In3P2As (P3m1) by revPBE+D3(BJ) -> calculated band gap 0.48 eV
AgGaO₂ (P3m1, no. 156), (112̄0) facet, 6.4 Å thick layer by WC (remark: doubtful: the cells may differ in a second way, such as a distortion that only some of them made, so their differences needn't come from the stated change) -> calculated band gap 0.77 eV [experiment: bulk AgGaO2 (α, delafossite, R-3m): band gap 2.38 eV]
Pt₂InAs (Pmn2₁, no. 31) by revPBE -> calculated band gap 0.00 eV
CuInTe2 (P3m1), (11-20) surface, 4.4 Å film by PBE -> calculated band gap 1.15 eV [experiment: bulk CuInTe2 (chalcopyrite, I-42d): band gap 0.98 eV]
TaNbO₅ (P2/m, no. 10) by r²SCAN -> calculated band gap 2.95 eV
ScGaZnO₄ (R3m, no. 160), (112̄0) facet, 6.5 Å thick layer by r²SCAN -> calculated band gap 3.26 eV
Ge2SbAlS5 (P3m1) by HSE06@PBE (remark: doubtful: the step to a band edge, which was taken from another method's bands, may not hold here) -> calculated band gap 0.72 eV
TaWSi4 (Cmmm), (010) surface, 8.0 Å film by PBE -> calculated band gap 0.00 eV